According to DFT (r2SCAN), LiMo6S8 (space group R-3) has an elastic constant C15 of 0.2 GPa.
According to DFT (r2SCAN), tetragonal Y4IrIn3 (space group P4/mmm) has an elastic constant C11 of 94.8 GPa, an elastic constant C12 of 60.0 GPa, an elastic constant C13 of 61.4 GPa, an elastic constant C33 of 87.2 GPa, an elastic constant C44 of 48.8 GPa and an elastic constant C66 of 42.8 GPa.
At the r2SCAN+U level, NaMnZr2F11 (space group C2/m) shows an elastic constant C46 of -5.5 GPa.
At the DFT (r2SCAN) level, orthorhombic LaCoNi (space group Imma) shows an elastic constant C11 of 143 GPa, an elastic constant C12 of 53.6 GPa, an elastic constant C13 of 76.3 GPa, an elastic constant C22 of 120 GPa, an elastic constant C23 of 50.8 GPa and an elastic constant C33 of 144 GPa.
At the DFT (r2SCAN) level, Y4Rh2Zn5 (space group P2/m) shows an elastic constant C44 of 34.5 GPa, an elastic constant C55 of 21.6 GPa, an elastic constant C66 of 18.8 GPa, an elastic constant C15 of -3.4 GPa, an elastic constant C25 of -0.5 GPa and an elastic constant C35 of 1.0 GPa.
According to DFT (r2SCAN), rhombohedral InNbO3 (space group R-3) has an elastic constant C11 of 128 GPa, an elastic constant C12 of 57.6 GPa, an elastic constant C13 of 4.9 GPa, an elastic constant C33 of 13.6 GPa, an elastic constant C44 of 8.1 GPa and an elastic constant C14 of 2.6 GPa.
At the DFT (r2SCAN) level, triclinic AgCu2RuF8 (space group P-1) shows an elastic constant C11 of 63.1 GPa, an elastic constant C12 of 45.5 GPa, an elastic constant C13 of 40.4 GPa, an elastic constant C22 of 67.9 GPa, an elastic constant C23 of 47.2 GPa and an elastic constant C33 of 91.5 GPa.
According to DFT (r2SCAN), orthorhombic V4GaC2 (space group Cmcm) has an elastic constant C11 of 369 GPa, an elastic constant C12 of 157 GPa, an elastic constant C13 of 148 GPa, an elastic constant C22 of 301 GPa, an elastic constant C23 of 168 GPa and an elastic constant C33 of 346 GPa.
At the DFT (r2SCAN) level, RbNbO3 (space group P-1) shows an elastic constant C11 of 118 GPa, an elastic constant C12 of 36.6 GPa, an elastic constant C13 of 36.1 GPa, an elastic constant C22 of 61.3 GPa, an elastic constant C23 of 26.1 GPa and an elastic constant C33 of 74.9 GPa.
At the DFT (r2SCAN) level, Ag3SiP7 (space group P21/m) shows an elastic constant C46 of -11.3 GPa.
At the DFT (r2SCAN) level, tetragonal Ba3Lu2O5Te (space group P4/mmm) shows an elastic constant C11 of 156 GPa, an elastic constant C12 of 79.3 GPa, an elastic constant C13 of 42.9 GPa, an elastic constant C33 of 85.8 GPa, an elastic constant C44 of 37.4 GPa and an elastic constant C66 of 66.1 GPa.
At the r2SCAN+U level, Ba3Cr2O8 (space group C2) shows an elastic constant C11 of 113 GPa, an elastic constant C12 of 53.6 GPa, an elastic constant C13 of 55.9 GPa, an elastic constant C22 of 116 GPa, an elastic constant C23 of 55.6 GPa and an elastic constant C33 of 158 GPa.
At the DFT (r2SCAN) level, monoclinic LaAgP4O12 (space group P21/c) shows an elastic constant C46 of -1.5 GPa.
At the r2SCAN+rVV10 level, monoclinic AlVTe2O8 (space group P21/c) shows an elastic constant C11 of 68.3 GPa, an elastic constant C12 of 26.2 GPa, an elastic constant C13 of 38.3 GPa, an elastic constant C22 of 141 GPa, an elastic constant C23 of 46.2 GPa and an elastic constant C33 of 117 GPa.
At the DFT (r2SCAN) level, La2RuRh4B4 (space group Fmmm) shows an elastic constant C44 of 84.7 GPa, an elastic constant C55 of 89.9 GPa and an elastic constant C66 of 92.1 GPa.
At the DFT (r2SCAN) level, BaAgZn2Ga (space group Imm2) shows an elastic constant C44 of 21.5 GPa, an elastic constant C55 of 23.3 GPa and an elastic constant C66 of 9.3 GPa.
At the DFT (r2SCAN) level, triclinic Sr3Ca3Ru4O14 (space group P1) shows an elastic constant C24 of -4.1 GPa, an elastic constant C25 of -1.8 GPa, an elastic constant C26 of 2.5 GPa, an elastic constant C34 of 0.8 GPa, an elastic constant C35 of -4.7 GPa and an elastic constant C36 of 4.3 GPa.
According to DFT (r2SCAN), orthorhombic IrZn2 (space group Cmcm) has an elastic constant C44 of 63.8 GPa, an elastic constant C55 of 106 GPa and an elastic constant C66 of 77.5 GPa.
At the DFT (r2SCAN) level, monoclinic BaBiGaO4 (space group P21/m) shows an elastic constant C44 of 12.8 GPa, an elastic constant C55 of 18.0 GPa, an elastic constant C66 of 20.5 GPa, an elastic constant C15 of -2.4 GPa, an elastic constant C25 of 1.3 GPa and an elastic constant C35 of 4.3 GPa.
At the DFT (r2SCAN) level, monoclinic Ca4Cu2Zn3 (space group C2/m) shows an elastic constant C44 of 20.0 GPa, an elastic constant C55 of 18.5 GPa, an elastic constant C66 of 31.8 GPa, an elastic constant C15 of -3.2 GPa, an elastic constant C25 of -2.8 GPa and an elastic constant C35 of 7.3 GPa.
According to DFT (r2SCAN), CrPd6Pt2 (space group P-1) has an elastic constant C24 of 8.9 GPa, an elastic constant C25 of -3.8 GPa, an elastic constant C26 of 18.8 GPa, an elastic constant C34 of -16.7 GPa, an elastic constant C35 of -6.6 GPa and an elastic constant C36 of -14.4 GPa.
According to DFT (r2SCAN), monoclinic NiCr5S8 (space group P2/m) has an elastic constant C46 of -9.8 GPa.
At the DFT (r2SCAN) level, triclinic Bi2O(SO4)2 (space group P-1) shows an elastic constant C44 of 21.6 GPa, an elastic constant C55 of 22.2 GPa, an elastic constant C66 of 19.3 GPa, an elastic constant C14 of -3.5 GPa, an elastic constant C15 of 0.1 GPa and an elastic constant C16 of -5.6 GPa.
According to DFT (r2SCAN), orthorhombic Zr4C3O (space group Cmmm) has an elastic constant C11 of 428 GPa, an elastic constant C12 of 107 GPa, an elastic constant C13 of 131 GPa, an elastic constant C22 of 480 GPa, an elastic constant C23 of 104 GPa and an elastic constant C33 of 451 GPa.
At the DFT (r2SCAN) level, tetragonal ZrNiAl5 (space group P4/mmm) shows an elastic constant C11 of 239 GPa, an elastic constant C12 of 38.9 GPa, an elastic constant C13 of 68.0 GPa, an elastic constant C33 of 228 GPa, an elastic constant C44 of 60.6 GPa and an elastic constant C66 of 77.2 GPa.
According to r2SCAN+rVV10, (C2H10N2)(C4H2O4) (space group P-1) has an elastic constant C45 of 0.3 GPa, an elastic constant C46 of 7.6 GPa and an elastic constant C56 of -4.1 GPa.
At the DFT (r2SCAN) level, rhombohedral MnHf3Se6 (space group R-3) shows an elastic constant C15 of 6.1 GPa.
According to r2SCAN+rVV10, Tb6Br7 (space group C2/m) has an elastic constant C11 of 49.6 GPa, an elastic constant C12 of 18.5 GPa, an elastic constant C13 of 23.0 GPa, an elastic constant C22 of 65.4 GPa, an elastic constant C23 of 18.3 GPa and an elastic constant C33 of 52.6 GPa.
At the r2SCAN+rVV10 level, monoclinic SrAgMnTe3 (space group P21/m) shows an elastic constant C44 of 13.7 GPa, an elastic constant C55 of 8.3 GPa, an elastic constant C66 of 15.6 GPa, an elastic constant C15 of -4.7 GPa, an elastic constant C25 of -2.9 GPa and an elastic constant C35 of 3.2 GPa.
At the DFT (r2SCAN) level, Hf8C4N3 (space group C2/m) shows an elastic constant C44 of 172 GPa, an elastic constant C55 of 171 GPa, an elastic constant C66 of 166 GPa, an elastic constant C15 of 0.7 GPa, an elastic constant C25 of 0.1 GPa and an elastic constant C35 of 1.0 GPa.
According to DFT (r2SCAN), orthorhombic Pd3PtB (space group Immm) has an elastic constant C44 of 46.2 GPa, an elastic constant C55 of 37.4 GPa and an elastic constant C66 of 54.6 GPa.
At the DFT (r2SCAN) level, monoclinic Na5Ca2Al(PO4)4 (space group Cc) shows an elastic constant C46 of 3.2 GPa.